DFT results

* Sr$_3$Nb$_2$O$_7$ (I4/mmm), (101)-oriented surface, outermost layer a half layer of Sr, subsurface O, Sr and O: DFT-r2SCAN E$_{surf}$ 1.1 J m⁻²
* Pr$_2$Ni$_5$B$_4$ (C2/m), (001)-oriented surface, outermost layer a half layer of Ni, subsurface Pr: DFT-r2SCAN E$_{surf}$ 1.4 J m⁻²
* La$_6$P$_5$ (C2/m), (10$\bar{1}$)-oriented surface, outermost layer La, subsurface La$_4$P$_5$: r²SCAN+rVV10 E$_{surf}$ 0.8 J m⁻²
* Fe$_{10}$O$_{11}$ (P$\bar{1}$), (010)-oriented surface, outermost layer a half layer of O, subsurface Fe and O: r²SCAN+U E$_{surf}$ 1.1 J m⁻²
* Cu$_2$V$_2$O$_7$ (P$\bar{1}$), (1$\bar{1}$0)-oriented surface, outermost layer Cu$_2$O, subsurface 3 O: DFT-r2SCAN E$_{surf}$ 0.5 J m⁻²
* B2 NiSi (Pm$\bar{3}$m), (111)-oriented surface, outermost layer a half layer of Si, subsurface Ni: DFT-r2SCAN E$_{surf}$ 0.6 J m⁻²
* beta-V$_2$N, (0001)-oriented surface, outermost layer a half layer of N, subsurface 3 V: DFT-r2SCAN E$_{surf}$ 3.3 J m⁻²
* CaGa (Cmcm), (110)-oriented surface, outermost layer Ca, subsurface Ga: DFT-r2SCAN E$_{surf}$ 0.8 J m⁻²
* BaNi$_2$Ge$_2$ (Pnma), (100)-oriented surface, outermost layer 2 Ge, subsurface BaNi$_2$: DFT-r2SCAN E$_{surf}$ 1.0 J m⁻²
* D023 ZrAl3 (I4/mmm), (114) surface, ending in ZrAl3 over ZrAl3: DFT-r2SCAN E$_{surf}$ 1.5 J m⁻²
* EuPdIn$_2$ (Cmcm), (001)-oriented surface, outermost layer In, subsurface EuPd: DFT-r2SCAN E$_{surf}$ 1.1 J m⁻²
* 2H-VS$_2$, (0001)-oriented surface, outermost layer S, subsurface V: r²SCAN+rVV10 E$_{surf}$ 0.2 J m⁻²
* Sr$_2$Rh (Fm$\bar{3}$m), (100)-oriented surface, outermost layer a half layer of Rh, subsurface 2 Sr: DFT-r2SCAN E$_{surf}$ 0.7 J m⁻²
* Ca4CoO6 (R-3c), (11-20) surface, ending in 2 Ca over 2 O: r²SCAN+U E$_{surf}$ 1.1 J m⁻²
* Mn2Au (I4/mmm), (110) surface, ending in Mn2Au over Mn2Au: DFT-r2SCAN E$_{surf}$ 1.4 J m⁻²
* Zn$_3$BeO$_4$ (Pmn2$_1$), (010)-oriented surface, outermost layer Zn$_2$O$_2$, subsurface BeO: DFT-r2SCAN E$_{surf}$ 1.2 J m⁻²